compound	space group	system	theory	remark	result
monoclinic BiInF4	C2/c	-	r²SCAN	-	ΔEf -2.28 eV atom⁻¹
Cs2LiAlF6	P-3m1	on the lattice of Cs2LiRhF6	HSE06	-	computed minimum direct energy gap 9.124 eV
Ba3GeO	Imma	-	GGA-PBEsol	-	lowest q = 0 optical phonon frequency ν_opt (minus sign if imaginary) 14.80 cm^-1
tetragonal Ti3ReNi2	P4/mmm	-3% uniaxial strain along [100]	r²SCAN	-	atomic volume 13.8 A^3/atom
ZrTiSnTe6	P3m1	-	r²SCAN+rVV10	-	atomic volume 30.5 A^3/atom
tetragonal ordered In0.5Al0.5P	I-42d	-	LDA	-	lowest q = 0 optical phonon frequency ν_opt (minus sign if imaginary) 80.96 cm^-1
hexagonal GdIr	P63/mmc	-	GGA-PBEsol	-	atomic volume 22.4 A^3/atom
rhombohedral ordered In0.5Al0.5N	R3m	-	GGA-PBEsol	-	lowest q = 0 optical phonon frequency ν_opt (minus sign if imaginary) 139.0 cm^-1; lattice thermal conductivity (κxx + κyy + κzz)/3 at 300 K 80.94 W/m·K; κL perpendicular to c at 300 K 90.14 W/m·K; c-axis lattice thermal conductivity at 300 K 62.55 W/m·K; average lattice thermal conductivity of the isotopically pure crystal at 300 K 81.83 W/m·K
cubic Na2CdF6	Fm-3m	-	LDA	doubtful: a missing or small moment may come from starting with too little spin, or none	DOS within ~0.2 eV of EF 0.705 states/eV per atom
orthorhombic Hf2AlSi2	Immm	-	PET-MAD-S 1.6 (machine-learned potential)	without LO-TO splitting	highest phonon wavenumber at q = 0 (without LO–TO splitting) 454 cm^-1
trigonal LaSc2Al3N6	P3m1	-	r²SCAN	-	ΔEf -1.47 eV atom⁻¹
rhombohedral Pb4ZnSe2Te3	R3m	-	HSE06	-	volumetric mass density 7.644 g/cm^3; mean nearest-neighbour distance 2.955 Å; unit cell dimension a 4.391 Å; average nearest-neighbor distance at the 6-coordinate Zn site 2.970 Å
rhombohedral Ti4Nb3	R-3m	-	HSE06	-	computed band gap 0.00 eV
monoclinic ScSeF	C2/m	-	LDA	without LO-TO splitting	highest phonon wavenumber at q = 0 (without LO–TO splitting) 406 cm^-1
Ni2PdGe	P4/mmm	-	GGA-PBEsol	without LO-TO splitting	highest phonon wavenumber at q = 0 (without LO–TO splitting) 275 cm^-1
Sc5In3N8	R-3m	-	r²SCAN	-	volumetric mass density 5.970 g/cm^3; mean nearest-neighbour distance 2.263 Å; unit cell dimension a 3.239 Å; lattice parameter c 62.58 Å; average nearest-neighbor distance at the 6-coordinate In site 2.317 Å